Simulation summary

Calculations on a symmetric Σ9 (221)[1-10] tilt boundary with Ti-for-Ni substitution in NiAl (CsCl prototype) (1.35 solute atoms per nm²) with RPBE (remark: not checked against measurements; a lower structure may exist) yield a lowest segregation energy relative to the same kind of site in bulk NiAl (negative if bound) of -1.09 eV.